When the Cu(Cd) defect in orthorhombic cadmium stannate (1/8 substitution) is calculated with r2SCAN, the net spin moment of the cell is 1 μB and the largest spin moment on one atom is 0.651 μB.